Ca₄PtN (C2/c)
functional: r²SCAN
Ca 3d partial density of states at the Fermi level per eV per Ca atom: 0.29
Pt 5d partial density of states at the Fermi level per eV per Pt atom: 0.064
N 2p partial density of states at the Fermi level per eV per N atom: 0.17

Rb₃TlPu₃Se₈ (R-3m)
functional: r2SCAN+rVV10
Tl 6s partial density of states at the Fermi level per eV per Tl atom: 0.23
Tl 6p partial density of states at the Fermi level per eV per Tl atom: 0.010
Pu 6d partial density of states at the Fermi level per eV per Pu atom: 0.084
Pu 5f partial density of states at the Fermi level per eV per Pu atom: 2.83
Se 4p partial density of states at the Fermi level per eV per Se atom: 0.061

CrIrAl2 (Fm-3m)
functional: r²SCAN
Cr 3d partial density of states at the Fermi level per eV per Cr atom: 0.63
Ir 5d partial density of states at the Fermi level per eV per Ir atom: 0.34
Al 3p partial density of states at the Fermi level per eV per Al atom: 0.10

Mg₂NbIr₂ (Cmmm)
functional: r²SCAN
Nb 4d partial density of states at the Fermi level per eV per Nb atom: 1.16
Ir 5d partial density of states at the Fermi level per eV per Ir atom: 0.43